First-principles data

According to WC, the calcium copper silicide CaCuSi3 [I4mm, No. 107] has a formation energy of -0.34 eV/atom. According to PET-MAD-S 1.6 (machine-learned potential), the cesium silver chloride Cs5AgCl4 [I4/mmm, No. 139] has a lowest optical phonon at the zone centre (negative if imaginary) of 17.32 cm⁻¹. According to DFT-PBEsol, the Pt-Zn-Cu compound PtZn2Cu4 [I4/mmm, No. 139] has a bulk modulus of 149 GPa. At the DFT-PBEsol level, GaCa2IO6 [R3, No. 146] shows a static dielectric constant of 11.3. At the PET-OMAD-S (machine-learned potential) level, V2NAs [P63/mmc, No. 194] shows a shear modulus (Hill average) of 88.55 GPa, a Young's modulus (Hill average) of 231.5 GPa, an elastic constant C11 of 289.2 GPa, an elastic constant C12 of 130.0 GPa, an elastic constant C13 of 169.8 GPa and an elastic constant C33 of 284.9 GPa. At the DFT (LDA) level, the barium strontium bismuth fluoride BaSrBiF [P4/nmm, No. 129] (remark: without LO-TO splitting) shows a highest zone-center phonon frequency of 207 cm-1. According to DFT (LDA), ordered Ga0.5Al0.5N [R3m, No. 160] has a volume of 10.6 Å³/atom. At the DFT-PBEsol level, Ba2HfTiRh2P4 [C222] shows a bulk modulus of 80 GPa.